Calculations on Ti₂Si₂O₇ (space group P2₁/c) (double counting: following, bands: r2scan, kelvin: 1200) with r2SCAN+DMFT at 1200 K, paramagnetic yield a paramagnet's gap by DMFT of 2.1 eV, a paramagnet's largest lasting local moment along one axis by DMFT of 0.98 μB and a largest instantaneous local moment along one axis by DMFT of 1.28 μB.